Computed values

[OFR2] Ir3Co (space group I4/mmm), +2% uniaxial strain along [001], other dimensions held: computed E_gap = 0.0 eV
[HISS] MnFe8Pd2Ni (space group Pmm2): computed E_gap = 0.0 eV
[GAM] rhombohedral Co3MoSi4 (space group R3, no. 146), -1.5% (10-10) biaxial strain: average DOS within approximately ±0.2 eV of the Fermi level = 0.792 states/eV per atom
[PET-MAD-S 1.6 (machine-learned potential)] monoclinic ordered Ba0.5Sr0.5Ga (space group P2/m, no. 10), 56% unlike-species pairs, P-1 ordering (remark: doubtful: the cells may differ in a second way, such as a distortion that only some of them made, so their differences needn't come from the stated change): energy relative to the Cmcm ordering = -6.312 meV atom⁻¹
[MACE-MPA-0 (machine-learned potential)] tetragonal BaO6PbTa2 (space group P4/mmm, no. 123), +1% (001) biaxial strain: strain energy = 2.715 meV atom⁻¹, mean in-plane stress σ∥ (positive = tensile) = 3.051 GPa
[HSE] rhombohedral F6ReSn (space group R-3, no. 148), using the PbReF6 cell parameters: highest spin magnetic moment among all atomic sites = 2.700 Bohr magnetons
[GGA-PBEsol] orthorhombic GeHfO8Sn2 (space group Cmmm, no. 65): electron effective mass m* = 0.27 m₀
[HSE] Hf3Ta5N8 (space group Amm2): ΔEf = -1.4 eV per atom
[GGA-PBEsol] hexagonal Co6MoTi (space group P-6m2, no. 187), -2% (0001) biaxial strain: computed E_gap = 0.0 eV
[PET-OMat-S (machine-learned potential)] Zr5Mn3 (space group P4/mmm): ΔEf = 0.0 eV per atom
[vdW-DF3-opt2] C3H3IN2O3 (space group P21/m): computed E_gap = 2.8 eV
[r2SCAN-L] orthorhombic FeO8Sn2Ta (space group Immm, no. 71) (remark: not the ground state): computed E_gap = 0.8 eV
[r²SCAN] In4GaP2Sb3 (space group C2): average DOS within approximately ±0.2 eV of the Fermi level = 0.388 states/eV per atom
[TM] orthorhombic CoFeMn (space group Pnma, no. 62), +2% [010] uniaxial strain, lateral dimensions fixed: average DOS within approximately ±0.4 eV of the Fermi level = 1.302 states/eV per atom
[MACE-MPA-0 (machine-learned potential)] tetragonal Co8Ru (space group I4/mmm, no. 139): atomic volume = 11 Å^3/atom
[PBEsol+U+SOC] tetragonal Cu2Gd2S5 (space group P4_2/m, no. 84): computed E_gap = 0.0 eV
[HSE] orthorhombic AsAuCs2 (space group Cmcm, no. 63): θD from the mean sound velocity = 89.42 K
[MACE-MPA-0 (machine-learned potential)] VCo4Al3 (space group P4/mmm): ΔEf = -0.5 eV per atom
[r2SCAN-L] C10H8Cl2CuI2N2 (space group P-1), +1% uniaxial strain along [100]: net magnetic moment μ = 0.0 μB per atom
[evGW0@PBEsol] Ba2SrV2O8 (space group R-3m): computed smallest valence-to-conduction band gap at the same k-point = 6.919 eV
[LDA] tetragonal ordered MgS0.8Te0.2 (space group I-4, no. 82): ΔEf = -1.4 eV per atom
[r²SCAN] YGeSi (space group Cmcm): bulk modulus B = 82 GPa
[OFR2] hexagonal AuCu7 (space group P-6m2, no. 187) (remark: doubtful: it includes the strain energy of another functional's geometry): ΔEf = 0.0 eV per atom
[GGA-PBEsol] monoclinic ordered Cs0.5K0.5ZnSb0.75P0.25 (space group Cm, no. 8), uniaxial strain ∥ [001]: +1.6%: strain energy = 1.694 meV atom⁻¹, uniaxial stress σ (positive in tension) = 1.120 GPa